PBEsol run on Rb2SrIn (P4/mmm), same cell size and shape as Ba2SrIn finished: direction-averaged Drude plasma frequency = 3.213 eV, ħω_p,ab = 3.563 eV, Drude plasma energy ħω_p along the c axis = 2.362 eV, direction-averaged ρλ = 18.96 10⁻¹⁶ Ω m², basal-plane ρλ = 15.84 10⁻¹⁶ Ω m², ρλ along the c-axis = 31.30 10⁻¹⁶ Ω m²
PBEsol run on Cu2In3 (P-3m1) finished: direction-averaged Drude plasma frequency = 7.561 eV, ħω_p,ab = 7.632 eV, Drude plasma energy ħω_p along the c axis = 7.417 eV, direction-averaged ρλ = 9.622 10⁻¹⁶ Ω m², basal-plane ρλ = 9.595 10⁻¹⁶ Ω m², ρλ along the c-axis = 9.678 10⁻¹⁶ Ω m²
PBEsol run on MgScRh (I4mm) (remark: doubtful: two programs disagree under PBEsol) finished: direction-averaged Drude plasma frequency = 1.891 eV, ħω_p,ab = 1.644 eV, basal-plane ρλ = 64.97 10⁻¹⁶ Ω m²
PBEsol run on SrAl5 (F-43m) finished: direction-averaged Drude plasma frequency = 6.482 eV, direction-averaged ρλ = 8.730 10⁻¹⁶ Ω m²
PBEsol run on MgLaNiSi2 (I-4m2), on the lattice of MgLaPdSi2 (remark: doubtful) finished: direction-averaged Drude plasma frequency = 3.482 eV, ħω_p,ab = 3.685 eV
PBEsol run on BaAu2BAs (I4mm) finished: direction-averaged Drude plasma frequency = 2.635 eV, ħω_p,ab = 3.132 eV, Drude plasma energy ħω_p along the c axis = 1.100 eV, direction-averaged ρλ = 36.33 10⁻¹⁶ Ω m², basal-plane ρλ = 27.23 10⁻¹⁶ Ω m², ρλ along the c-axis = 109.6 10⁻¹⁶ Ω m²
PBEsol run on Ge3C (P3m1) (remark: doubtful) finished: direction-averaged Drude plasma frequency = 3.562 eV, ħω_p,ab = 4.008 eV, Drude plasma energy ħω_p along the c axis = 2.437 eV, ρλ along the c-axis = 45.76 10⁻¹⁶ Ω m²
r2SCAN run on NbV2Au3 (P4/mmm) finished: direction-averaged Drude plasma frequency = 5.655 eV, ħω_p,ab = 6.277 eV, Drude plasma energy ħω_p along the c axis = 4.139 eV, direction-averaged ρλ = 7.921 10⁻¹⁶ Ω m², basal-plane ρλ = 6.176 10⁻¹⁶ Ω m², ρλ along the c-axis = 18.22 10⁻¹⁶ Ω m²
PBEsol run on Zr3GaC (Pm-3m) finished: direction-averaged Drude plasma frequency = 3.382 eV, direction-averaged ρλ = 17.96 10⁻¹⁶ Ω m², ν_VRH = 0.263, speed of sound (longitudinal, polycrystalline) = 6.205 km/s, transverse acoustic velocity vT in polycrystalline form = 3.520 km/s, θD from the mean sound velocity = 446.7 K
PBEsol run on WAgNi4 (F-43m) finished: direction-averaged Drude plasma frequency = 3.169 eV, direction-averaged ρλ = 10.24 10⁻¹⁶ Ω m², ν_VRH = 0.311, speed of sound (longitudinal, polycrystalline) = 5.622 km/s, transverse acoustic velocity vT in polycrystalline form = 2.946 km/s, θD from the mean sound velocity = 429.0 K
r2SCAN run on RhCu3 (I4/mmm) (remark: doubtful) finished: direction-averaged Drude plasma frequency = 2.186 eV, ħω_p,ab = 2.291 eV, Drude plasma energy ħω_p along the c axis = 1.958 eV
PBEsol run on BaSr (Fd-3m) (remark: doubtful) finished: direction-averaged Drude plasma frequency = 2.336 eV
PBEsol run on Au2Al (I4/mcm), same cell size and shape as Au2In finished: direction-averaged Drude plasma frequency = 6.403 eV, ħω_p,ab = 5.729 eV, Drude plasma energy ħω_p along the c axis = 7.572 eV, direction-averaged ρλ = 12.19 10⁻¹⁶ Ω m², basal-plane ρλ = 14.07 10⁻¹⁶ Ω m², ρλ along the c-axis = 9.613 10⁻¹⁶ Ω m²
PBEsol run on Ba2RhCu2 (R-3m) finished: direction-averaged Drude plasma frequency = 2.954 eV, ħω_p,ab = 2.726 eV, Drude plasma energy ħω_p along the c axis = 3.363 eV, direction-averaged ρλ = 22.18 10⁻¹⁶ Ω m², basal-plane ρλ = 26.78 10⁻¹⁶ Ω m², ρλ along the c-axis = 16.52 10⁻¹⁶ Ω m²
PBEsol run on Zr2MoPd (Fm-3m) finished: direction-averaged Drude plasma frequency = 3.742 eV, direction-averaged ρλ = 17.04 10⁻¹⁶ Ω m², ν_VRH = 0.323, speed of sound (longitudinal, polycrystalline) = 5.316 km/s, transverse acoustic velocity vT in polycrystalline form = 2.716 km/s, θD from the mean sound velocity = 346.8 K
PBEsol run on VWCN (P3m1), +0.8% uniaxial strain along [11-20] (remark: doubtful: the differences between the cells may be largely numerical noise or rounding) finished: direction-averaged Drude plasma frequency = 2.126 eV, direction-averaged ρλ = 32.77 10⁻¹⁶ Ω m²
PBEsol run on ScCu4Al (F-43m) finished: direction-averaged Drude plasma frequency = 1.891 eV, direction-averaged ρλ = 56.03 10⁻¹⁶ Ω m², ν_VRH = 0.293, speed of sound (longitudinal, polycrystalline) = 5.777 km/s, transverse acoustic velocity vT in polycrystalline form = 3.124 km/s, θD from the mean sound velocity = 436.4 K
PBEsol run on Hf2Si2TeSe (P4mm) (remark: doubtful) finished: direction-averaged Drude plasma frequency = 2.204 eV, ħω_p,ab = 2.644 eV, Drude plasma energy ħω_p along the c axis = 0.768 eV, direction-averaged ρλ = 60.77 10⁻¹⁶ Ω m², basal-plane ρλ = 42.81 10⁻¹⁶ Ω m², ρλ along the c-axis = 377.9 10⁻¹⁶ Ω m²
PBEsol run on LaYSbC2 (I4mm) finished: direction-averaged Drude plasma frequency = 4.722 eV, ħω_p,ab = 5.702 eV, Drude plasma energy ħω_p along the c axis = 1.371 eV, direction-averaged ρλ = 15.61 10⁻¹⁶ Ω m², basal-plane ρλ = 10.77 10⁻¹⁶ Ω m², ρλ along the c-axis = 151.5 10⁻¹⁶ Ω m²
r2SCAN run on BaAg2Ge3 (P6/mmm) finished: direction-averaged Drude plasma frequency = 7.064 eV, ħω_p,ab = 7.278 eV, Drude plasma energy ħω_p along the c axis = 6.617 eV, direction-averaged ρλ = 11.54 10⁻¹⁶ Ω m², basal-plane ρλ = 11.19 10⁻¹⁶ Ω m², ρλ along the c-axis = 12.31 10⁻¹⁶ Ω m²
PBEsol run on Ba2CuAl2 (R-3m) finished: direction-averaged Drude plasma frequency = 3.304 eV, ħω_p,ab = 3.724 eV, Drude plasma energy ħω_p along the c axis = 2.239 eV, direction-averaged ρλ = 18.68 10⁻¹⁶ Ω m², basal-plane ρλ = 15.39 10⁻¹⁶ Ω m², ρλ along the c-axis = 32.67 10⁻¹⁶ Ω m²
PBEsol run on V3PdN (Pm-3m) finished: direction-averaged Drude plasma frequency = 4.027 eV, direction-averaged ρλ = 8.814 10⁻¹⁶ Ω m², ν_VRH = 0.300, speed of sound (longitudinal, polycrystalline) = 7.279 km/s, transverse acoustic velocity vT in polycrystalline form = 3.892 km/s, θD from the mean sound velocity = 568.9 K
r2SCAN run on Y2PtAu (P4/mmm), same cell size and shape as Ca2PtAu finished: direction-averaged Drude plasma frequency = 6.295 eV, ħω_p,ab = 6.366 eV, Drude plasma energy ħω_p along the c axis = 6.151 eV, direction-averaged ρλ = 9.319 10⁻¹⁶ Ω m², basal-plane ρλ = 9.018 10⁻¹⁶ Ω m², ρλ along the c-axis = 9.988 10⁻¹⁶ Ω m²
PBEsol run on IrAu3 (Pm-3m) finished: direction-averaged Drude plasma frequency = 5.232 eV, direction-averaged ρλ = 9.118 10⁻¹⁶ Ω m², ν_VRH = 0.437, speed of sound (longitudinal, polycrystalline) = 3.557 km/s, transverse acoustic velocity vT in polycrystalline form = 1.187 km/s, θD from the mean sound velocity = 158.9 K
PBEsol run on AgAl5 (P1) finished: direction-averaged Drude plasma frequency = 9.412 eV, direction-averaged ρλ = 7.037 10⁻¹⁶ Ω m²
r2SCAN run on CuZrGe (I4/mmm) (remark: doubtful) finished: direction-averaged Drude plasma frequency = 4.102 eV, ħω_p,ab = 4.294 eV, Drude plasma energy ħω_p along the c axis = 3.688 eV, ρλ along the c-axis = 22.64 10⁻¹⁶ Ω m²
r2SCAN run on ditantalum carbide (R-3m) (remark: doubtful) finished: direction-averaged Drude plasma frequency = 4.418 eV, Drude plasma energy ħω_p along the c axis = 4.589 eV, ρλ along the c-axis = 10.07 10⁻¹⁶ Ω m²
r2SCAN run on BaRh3Al2 (P6/mmm), same cell size and shape as BaRh3Sn2 finished: direction-averaged Drude plasma frequency = 4.721 eV, ħω_p,ab = 3.186 eV, Drude plasma energy ħω_p along the c axis = 6.824 eV, direction-averaged ρλ = 14.49 10⁻¹⁶ Ω m², basal-plane ρλ = 25.27 10⁻¹⁶ Ω m², ρλ along the c-axis = 7.814 10⁻¹⁶ Ω m²
PBEsol run on SrAu4In (F-43m) finished: direction-averaged Drude plasma frequency = 4.576 eV, direction-averaged ρλ = 12.91 10⁻¹⁶ Ω m², ν_VRH = 0.400, speed of sound (longitudinal, polycrystalline) = 3.104 km/s, transverse acoustic velocity vT in polycrystalline form = 1.267 km/s, θD from the mean sound velocity = 155.6 K
PBEsol run on LaTiC (Pmmn) (remark: doubtful) finished: direction-averaged Drude plasma frequency = 3.120 eV
r2SCAN run on LaCuAs2 (R-3m) finished: direction-averaged Drude plasma frequency = 4.709 eV, ħω_p,ab = 5.324 eV, Drude plasma energy ħω_p along the c axis = 3.137 eV, direction-averaged ρλ = 14.80 10⁻¹⁶ Ω m², basal-plane ρλ = 11.80 10⁻¹⁶ Ω m², ρλ along the c-axis = 30.02 10⁻¹⁶ Ω m²
PBEsol run on Cu3Au-type Ni3Sn (remark: doubtful: two programs disagree under PBEsol) finished: direction-averaged Drude plasma frequency = 1.628 eV